Computed values

crystal	case	method	remark	result
amorphous Ga-Zn oxide (Ga:Zn = 1:1)	Zn atom (bonded to 2 O and 1 H; to 3 O without the defect; 1.71 Å from the defect) at an O vacancy holding one H (charge +1; as H on metal; the missing O was bonded to 2 Ga and 1 Zn; nearest metals Ga at 1.8 Å, Zn at 2.0 Å, Ga at 2.8 Å, Ga at 3.5 Å and Ga at 3.6 Å)	LAK on r2SCAN geometries	such values missed their lab check; a learned potential made the glass	⁶⁷Zn C_Q 44.0 MHz
In-Ga-Zn oxide (amorphous, 2:1:3 metal atomic ratio)	Zn atom (bonded to 4 O; 4.00 Å from the defect) at an O vacancy (charge 0; the missing O was bonded to 1 In and 2 Zn; nearest metals Zn at 1.2 Å, In at 1.8 Å, Zn at 2.5 Å, Zn at 3.3 Å and Zn at 3.3 Å)	HSE06 on r2SCAN geometries	such values missed their lab check; a learned potential made the glass	⁶⁷Zn C_Q -10.5 MHz
amorphous InZnO_x (In/Zn = 1/5)	Zn atom (bonded to 5 O; 2.64 Å from the defect) at interstitial H (charge +1; as a hydroxyl; nearest metals Zn at 2.4 Å, Zn at 2.5 Å, Zn at 2.5 Å, Zn at 2.6 Å and Zn at 2.6 Å)	LAK on r2SCAN geometries	such values missed their lab check; a learned potential made the glass; includes a lasting rearrangement of the glass	⁶⁷Zn C_Q 15.9 MHz
amorphous In-Zn oxide (In:Zn = 1:2)	Zn atom (bonded to 5 O; 3.85 Å from the defect) at an O vacancy holding one H (charge +1; as H on metal; the missing O was bonded to 3 Zn; nearest metals Zn at 1.7 Å, Zn at 1.8 Å, Zn at 2.7 Å, Zn at 2.9 Å and Zn at 3.2 Å)	LAK on r2SCAN geometries	such values missed their lab check; a learned potential made the glass	⁶⁷Zn C_Q 11.7 MHz
amorphous GaZnO_x (Ga/Zn = 1/5)	Zn atom (bonded to 4 O; 3.12 Å from the defect) at interstitial H (charge -1; as H on metal; nearest metals Zn at 1.6 Å, Ga at 2.6 Å, Zn at 2.7 Å, Zn at 3.0 Å and Ga at 3.0 Å)	LAK on r2SCAN geometries	such values missed their lab check; a learned potential made the glass; usually not the lowest form at this charge; includes a lasting rearrangement of the glass	⁶⁷Zn C_Q 21.0 MHz
amorphous InZnO_x (In/Zn = 1/3)	Zn atom (neighbours O at 1.95, 2.02 and 2.15 Å; H at 1.63 Å; nearest metal Zn at 3.09 Å; 1.63 Å from the defect) at two interstitial H from a split H2 (charge 0; as one H on metal and a hydroxyl; the metals nearest to either H are Zn at 1.6 Å, Zn at 1.7 Å, Zn at 2.5 Å, Zn at 2.5 Å and In at 2.7 Å)	LAK on r2SCAN geometries	such values missed their lab check; a learned potential made the glass; includes a lasting rearrangement of the glass	⁶⁷Zn C_Q 34.9 MHz; ηQ 0.38
In-Ga-Zn oxide (amorphous, 1:3:6 metal atomic ratio)	Zn atom (bonded to 4 O at 1.96 to 2.04 Å), melt-quench model no. 6, without defects	r²SCAN	such values missed their lab check; a learned potential made the glass	⁶⁷Zn C_Q 20.0 MHz; ηQ 0.53
amorphous GaZnO_x (Ga/Zn = 1/2)	Zn atom (bonded to 4 O; 2.69 Å from the defect) at interstitial H (charge +1; as a hydroxyl; nearest metals Ga at 2.5 Å, Zn at 2.6 Å, Zn at 2.7 Å, Ga at 2.8 Å and Zn at 3.0 Å)	r²SCAN	such values missed their lab check; a learned potential made the glass; includes a lasting rearrangement of the glass	⁶⁷Zn C_Q 18.6 MHz; ηQ 0.46
In-Ga-Zn oxide (amorphous, 5:1:6 metal atomic ratio)	Zn atom (bonded to 4 O; 3.15 Å from the defect) at an O vacancy with one H 2.0 Å away (charge -1; as H on metal; the missing O was bonded to 1 In, 1 Ga and 1 Zn; the metals nearest to the vacant site are Zn at 1.6 Å, Ga at 1.7 Å, In at 2.3 Å, Zn at 3.4 Å and In at 3.4 Å)	r²SCAN	such values missed their lab check; a learned potential made the glass; it may ionize in a larger cell; metals trap two of the electrons, and in HSE06 such forms are almost never as stable as charge +1	⁶⁷Zn C_Q -17.3 MHz; ηQ 0.65
amorphous InZnO_x (In/Zn = 2/1)	Zn atom (bonded to 4 O; 2.34 Å from the defect) at an O vacancy (charge +2; the missing O was bonded to 1 In and 3 Zn; nearest metals Zn at 1.9 Å, Zn at 2.3 Å, Zn at 2.4 Å, In at 2.5 Å and In at 3.3 Å)	r²SCAN	such values missed their lab check; a learned potential made the glass	⁶⁷Zn C_Q 22.4 MHz; ηQ 0.60